DFT results

crystal	space group	system	theory	remark	result
elementary step Mo(PF2)* + * → Mo* + PF2* on Mo(110)	-	-	harmonic transition-state theory on r2SCAN+rVV10//rev-vdW-DF2	the same calculation in rev-vdW-DF2 missed its lab check on barriers; the saddle has no imaginary mode on a rigid slab	log10 of the forward rate constant in s⁻¹ at 200 °C 10.8; log10 of the forward rate constant in s⁻¹ at 300 °C 11.0; log10 of the forward rate constant in s⁻¹ at 400 °C 11.2; log10 of the reverse rate coefficient in s⁻¹ per surface site at 300 °C, for unit coverages of the reacting species 10.1
Hf0.5Zr0.5O2 (polar orthorhombic Pca2₁) doped with Gd on 6.25% of the cation sublattice and charge-balanced by vacancies on 1.56% of O sites	-	(001) film at 0% biaxial strain, one quasi-random Hf15Zr15Gd2O63 cell, uniform polarization reversal with oxygen crossing the cation planes, through Pbcm	GGA-PBEsol	not checked against measurements	switching barrier Eb 147.6 meV per formula unit; energy difference between the reversed and initial states at fixed dopant positions 3.5 meV per formula unit; Ps along c (ΔP/2) 66.3 μC cm⁻²
non-crystalline Al2O3 carrying 7.2 OH per nm² of surface	-	surface O atom (bonded to H and Al, and to In of the adsorbate; level with the adsorbate-free surface's top heavy atom) beside intact adsorbed InMe3, coverage 0.90 per nm²	HSE06 ΔSCF on r2SCAN+rVV10 geometries	its lab check passed, but had no case like this; one small patch, and a learned potential made the glass; the surface is metastable, as it has a lower form; at best metastable, as a reacted form is lower; a bond of the surface opens	O 1s BE (vs. E_vac of the adsorbate-free surface, one-point calibration to experiment) 536.87 eV; O 1s binding energy shift relative to the substrate peak 0.88 eV
half-reaction [VOF(OH)(H2O)3]⁺(aq) + H⁺(aq) + e⁻ → [VOF(H2O)4]⁺(aq)	-	-	PBE0-D3(BJ)/SMD//B3LYP-D4 with no outer waters	the same calculation in ωB97M-V/SMD missed its lab check; the method's mean absolute error on like measurements is 0.38 V	standard potential E° vs. SHE 1.30 V
HfSiO4	I41/amd	interstitial H, net spin 1 μB at charge 0 and 0 μB at charge -1	r2SCAN + one-dimensional multiphonon theory with HSE06 coupling	one charge is never the lowest (negative U); one vibration describes it poorly; other routes probably dominate; such values missed their lab check badly, and real capture can be far faster	direct multiphonon hole capture cross-section at 300 K, charge state -1 7.3e-15 cm²
the gas-phase ion-pair formation e⁻ + VO2Cl → VO2⁺ + Cl⁻ + e⁻	-	-	CCSD(T)//ωB97X-D3(BJ)	not checked against measurements; some of this molecule's thresholds have a large triples correction	thermochemical onset at 0 K 9.30 eV
α-cristobalite SiO2(101) with 4.9 single silanols per nm²	-	band of the umbrella of CH3 bonded to O (mixed with the antisymmetric deformation of CH3 bonded to O; 3 modes per cell) at the reacting site after the step O-H* + Si(nPr)(OMe)3 → O-Si(nPr)(OMe)2* + MeOH, 1.6 nm² cell	GGA-PBEsol	not checked against measurements; the product may have lower forms	surface-normal component of the infrared intensity per cell 2.5 km/mol
Ti	P63/mmc	randomly placed interstitial B atoms, 6.2 per 100 lattice sites, atoms at rest, averaged over directions	r2SCAN + Kubo-Greenwood on PBEsol geometries	not checked against measurements	ρ0 155 μΩ-cm; concentration-normalised residual resistivity of the defects 25 μΩ cm per % of sites
monoclinic ZrO2	P21/c	Si-for-Zr substitution, charge -1, spin 1/2, about C1 symmetry, nucleus: O with 3 Zr at 2.08 to 2.14 Å, 2.83 Å from the atom with the most spin	HSE06	-	p contribution to the site's PAW-sphere spin magnetisation 0.017 electrons
dimerized Si0.5Ge0.5(100)-(2×1) with all dimer atoms singly capped by chlorine	-	etch step (*Si)2SiCl2 → the surface without it + SiCl2(g) (SiCl2 leaving; once the site has reacted with 1 Cl2), at the Si that starts bonded to Cl at 2.04, Cl at 2.06, Si at 2.33 and Si at 2.33 Å, whose 2.33 Å bond breaks, 1.22 nm² cell	HSE06-D3(BJ)//r2SCAN+rVV10	includes the strain of a crowded layer; its k-points omit Γ, so the gap may be too wide; one random arrangement of the alloy	computed initial thin-slab band gap including surface states 1.84 eV; highest occupied level of the slab relative to the vacuum level before reaction -6.56 eV; energy of the lowest unoccupied state of the initial slab, referenced to vacuum -4.72 eV; computed E_LUMO − E_HOMO of the reacted thin slab (surface states counted, any gas product removed) 1.14 eV; highest occupied energy level of the slab relative to vacuum after the reaction step and removal of any gaseous product -6.64 eV; E_LUMO − E_vac of the slab (after the step, any gaseous product desorbed) -5.51 eV
gaseous SrO	-	name: strontium monoxide	ωB97M-V//ωB97X-D3(BJ)	not checked against measurements	vertical ionisation energy (VIE) 6.33 eV; AIE 6.24 eV; electron affinity at the fixed neutral geometry 0.63 eV; AEA 0.66 eV; vertical detachment energy of the anion 0.72 eV
bare Ru(0001) slab	-	O atom (bonded to C, and to Ru of the surface; one of 2 alike) of intact adsorbed RuCpEt(CO)2, coverage 0.99 per nm²	RPBE ΔSCF on r2SCAN+rVV10 geometries	not checked against measurements; at best metastable, as a reacted form is lower	core-level O 1s binding-energy shift (relative to O bonded to C in gaseous RuCpEt(CO)2, after adding the adsorbate-free surface's work function) -2.89 eV
Cu(111) (clean surface)	-	reaction HfCp(NMe2)3 → C11H22HfN3* + H* (by C-H scission; HfCp(NMe2)3 = (cyclopentadienyl)tris(dimethylamido)hafnium) at a full inhibitor layer of 1,3-dimethylimidazol-2-ylidene (bound by IMe → C5H7N2* + ½ H2; 3.4 per nm²), 1.48 nm² cell	r2SCAN+rVV10	the inhibitors move aside, over an unknown barrier	C–H distance between the reacting atoms in the transition state 2.01 Å; H–Cu distance between the reacting atoms in the transition state 3.14 Å; C–Cu distance between the reacting atoms in the transition state 4.11 Å
Pca2_1 HfO2:V with 12.5% V and 3.12% charge-compensating vacancies, both on the cation sublattice	-	stress-free, one quasi-random Hf27V4O64 cell, lowest unconstrained path found for polarization reversal in 32 formula units	r2SCAN+rVV10	not checked against measurements	switching barrier Eb 36.9 meV per formula unit
tricarbonyl(2,3-dimethylbutadiene)ruthenium adsorbed on amorphous Si3N4 with 4.3 NH2 and 4.3 NH per nm²	-	coverage 0.86 per nm², intact	r2SCAN+rVV10	one small patch, and a learned potential made the glass; the surface is metastable, as it has a lower form	net QTAIM charge of the adsorbate -0.03 e; ΔE_vac on adsorption 0.29 eV
Al-terminated θ-CuAl2(110) with 8.0 N atoms per nm², deposited at random and annealed	-	mean of 2 samples, cut with its top layer 1.35 Å above the next (Al) layer, termination variant 1, 163 Å² surface cell	r2SCAN + Boltzmann transport	this method missed its lab check on pure metals	1 − p, with p the Fuchs specularity parameter (0 for specular reflection) 0.919; dρ/d(1/t) per surface in the thick-film limit, averaged over transport directions 12.03 μΩ cm nm; thickness-normalized surface resistivity contribution, Δρ·t per surface, thick film, [001] current direction 11.23 μΩ cm nm; thickness-normalized surface resistivity contribution, Δρ·t per surface, thick film, [1-10] current direction 12.83 μΩ cm nm
(001)-stacked superlattice of perovskite-structured SrTiO3 and BaZrO3	-	3 and 1 cation planes in turn, stress-free, space group Pc	r2SCAN+rVV10	not checked against measurements	O contribution to the valence band maximum 0.98; Ti-projected weight of the conduction band edge 0.88; O-projected weight of the conduction band edge 0.10
the reaction Co(iPr-dad)2(g) + 2 SiH4(g) → CoSi2(s) + 8/3 CH3CCH(g) + 2 CH3CN(g) + C2H4(g) + 2 HCN(g) + 26/3 H2(g)	-	iPr-dad: 1,4-diisopropyl-1,4-diazabutadiene	r2SCAN+rVV10//rev-vdW-DF2	this method missed its lab check, putting depositions too far uphill	reaction energy (electronic) 12.13 eV; Gibbs free energy of reaction at 200 °C and 1 bar partial pressure of each gas 1.02 eV; Gibbs free energy of reaction at 300 °C and 1 bar partial pressure of each gas -0.92 eV; Gibbs free energy of reaction at 400 °C and 1 bar partial pressure of each gas -2.88 eV
non-crystalline HfO2 with 6.7 surface OH groups per square nanometer	-	reaction OH* + Hacac → acac* + H2O (Hacac = acetylacetone (enol)), 1.19 nm² cell, gas at 10 Pa	transition-state theory on HSE06-D3(BJ)//r2SCAN+rVV10	r2SCAN+rVV10 missed its lab check on sticking probabilities; one patch of a glass that a learned potential made	log10 of the net rate per site in s⁻¹ at 150 °C, ignoring competing reactions 4.4; log10 of the net rate per site in s⁻¹ at 250 °C, ignoring competing reactions 4.4; log10 of the net rate per site in s⁻¹ at 350 °C, ignoring competing reactions 4.3; log10 of the net rate per site in s⁻¹ at 450 °C, ignoring competing reactions 4.3
L12 Pt3Ga	Pm-3m	r2SCAN structure	r2SCAN with spin–orbit coupling + Boltzmann transport with a constant mean free path	the same calculation in r2SCAN missed its lab check; the lattice has imaginary phonons at 295 K in one or more functionals	ordinary Hall coefficient for ωcτ ≪ 1 at 295 K (RH < 0 for electrons) 1.57 ×10⁻¹⁰ m³/C
cyclo-C(CHCH3)CHCHCHCH adsorbed on the Ni/Si-terminated NiSi(111) surface	-	-	r2SCAN+rVV10//rev-vdW-DF2	the same calculation in rev-vdW-DF2 missed its lab check	ΔE_ads (negative for stable adsorption) -2.71 eV; energy of formation from CH4(g) and H2(g) 6.63 eV
3C-SiC (space group F-43m) doped with 1.5×10²¹ cm⁻³ Al occupying 3.12% of the Si sites	-	periodic array of neutral dopants, at the undoped r2SCAN lattice	r²SCAN	not checked against measurements	mean Δa/a0 (free cell) 0.177 %; linear lattice dilation per unit dopant density 1.17 Å³; computed shift in band-gap energy when only the dopants' lattice strain is included 0.003 eV
gas-phase reaction Fe(dmap)3 → Fe(dmap)2 + dmap	-	dmap: 1-dimethylamino-2-propoxo	PBE0-D3(BJ)	-	d_reactant(Fe-O), leaving ligand 1.831 Å; d_reactant(Fe-N), leaving ligand 3.712 Å; total Wiberg-Mayer bond order to the leaving ligand 0.61; relaxed force constant of the cleaved bond, before cleavage 278 N/m; net charge on the dissociating ligand in the undissociated reactant from Bader analysis -0.65 e; De (frozen fragment geometries) 352 kJ mol⁻¹
gaseous Si(nPr)F3	-	name: trifluoro(propyl)silane	CCSD(T)//ωB97X-D3(BJ)	not checked against measurements; the ion is at best metastable	vertical detachment energy of the anion 1.58 eV